First-principles data

ordered Sr₁.₅Ca₀.₅NF (R3̄m) was studied in r2SCAN meta-GGA (remark: doubtful: the cell and its end members may not have kept one structure), where its mixing energy relative to Sr₂NF and Ca₂NF in the Fd3̄m structure equals 16.44 meV per atom.